First-principles data

crystal	symmetry	case	functional	result
tetragonal BaCa₃Mg₄Bi₄H₄	I4mm, tetragonal	-	TASK	hole effective mass (harmonic mean over directions) 0.346 mₑ
Y2S2Se	R-3m	-	r²SCAN+D3(BJ)	stiffness matrix element C13 12.75 GPa; stiffness matrix element C33 36.01 GPa; stiffness matrix element C44 6.83 GPa; Poisson's ratio (Voigt–Reuss–Hill average) 0.284
tetragonal FeIr₃	I4/mmm, tetragonal	-	r2SCAN	calculated VBM–CBM gap 0.00 eV
cubic TaCo₂Al	Fm3̄m, cubic	-1% biaxial strain parallel to (110)	MACE-MPA-0 (machine-learned potential)	atomic volume 12.8 Å3/atom
monoclinic Rb₂TeBr₂Cl₂I₂	C2/m, monoclinic	uniaxially strained by -4.5% along [010]	r2SCAN	atomic volume 37.4 Å3/atom
hexagonal FeCo₃Ni₃	P6₃/m, hexagonal	-2.4% biaxial strain parallel to (0001)	rVV10	magnetic moment per atom 1.31 μB/atom
orthorhombic calcium tetraborate (CaB₄O₇)	Cmcm, orthorhombic	+2.4% biaxial strain parallel to (001)	DD-r²SCANH	calculated VBM–CBM gap 10.20 eV
ScNbCo4	F-43m	-	AM05	density of states within about 0.2 eV of the Fermi energy 1.297 states/eV per atom